DFT results

| formula | symmetry | case | functional | remark | mean electron effective mass [m_e] | measured |
|---|---|---|---|---|---|---|
| Ge₂SSe | No. 9 | - | rev-vdW-DF2 | - | 0.25 | - |
| LaLuO₃ | No. 164 | - | AM05 | - | 1.68 | - |
| Al₅GaAs₄Sb₂ | No. 1 | - | PBE | - | 0.08 | - |
| ScBN₂ | No. 146 | - | PBE+D3(BJ) | - | 0.42 | - |
| Ga₅Al₃S₈ | No. 156 | on the lattice of Ga5Al3Se8 | r²SCAN | doubtful | 0.28 | - |
| Ge3Si5 | C2/c | - | PBE | doubtful | 0.26 | - |
| Te2SiO6 | P21/c | - | PBEsol | - | 0.97 | - |
| NaLaHf2O6 | I-42m | +1% uniaxial strain along [001] | PBEsol | doubtful | 1.26 | - |
| Ga₂PAs | No. 31 | -1% biaxial strain in the (001) plane | PBEsol+D3 | - | 0.08 | - |
| ZnSnO₃ | No. 12 | - | PBE | - | 0.17 | - |
| MgCdGa₂Al₂O₈ | No. 44 | +2% uniaxial strain along [100] | MS2 | - | 0.28 | - |
| cubic CsO4Cl | F-43m | -1% uniaxial strain along [110] | LDA | - | 0.58 | - |
| SnGeSi₄O₁₂ | No. 5 | +1% biaxial strain in the (001) plane | PBE | - | 0.67 | - |
| NaInS2 | I-42d | - | PBE | - | 0.28 | - |
| TlO₄Cl | No. 216 | +2.25% biaxial strain in the (110) plane, other dimensions held | r²SCAN | - | 0.82 | - |
| ZrTiO₄ | No. 8 | +3% biaxial strain in the (001) plane | PBEsol | - | 0.85 | - |
| cubic BaTiO₃ | - | +2% biaxial strain in the (001) plane | PBE | - | 0.64 | unstrained BaTiO3 (phase not stated): electron mass 10 m_e (smallest effective mass, slightly oxygen-deficient) |
| Na₆PbO₅ | No. 107 | - | PBE | - | 0.32 | - |
| Li2TaAsO6 | R-3 | - | PBE+U | - | 0.68 | - |
| Pb₂SSe | - | freestanding sheet | r²SCAN | doubtful | 0.16 | - |
| diamond (C) | - | -3% biaxial strain in the (001) plane | r²SCAN | - | 0.37 | unstrained C (diamond, Fd-3m): electron mass 0.386 m_e (single crystal, conductivity, time-resolved cyclotron resonance) |
| Ba2ZrSnO6 | P4/mmm | - | LDA | - | 0.40 | - |
| MgZn₂O₃ | No. 156 | +1.2% biaxial strain in the (0001) plane | PBEsol | - | 0.22 | - |
| Zr3Ti2O10 | C2/m | - | PBEsol | doubtful | 2.39 | - |
| GeSi₂O₆ | No. 21 | -0.5% biaxial strain in the (001) plane | PBE | - | 0.54 | - |
| YInN₂ | No. 164 | at 6 GPa | PBEsol | - | 0.31 | - |
| InSc₅GaN₇ | No. 8 | - | LDA | - | 0.40 | - |
| Sc2Ge2Te5 | P-3m1 | -2% biaxial strain in the (0001) plane | LDA | - | 0.58 | - |
| Cs4MgAs2Cl12 | R-3m | -0.5% biaxial strain in the (10-10) plane | PBE+D3(BJ) | doubtful | 0.54 | - |
| Pb₆SSe₂Te₃ | No. 5 | +2.4% biaxial strain in the (100) plane | PBE | - | 0.17 | - |
| Pb₂TiSnO₆ | No. 25 | +3.6% shear strain between [010] and [001] | PBEsol | - | 0.57 | - |
| CaTeO₄ | No. 180 | - | PW91 | - | 0.53 | - |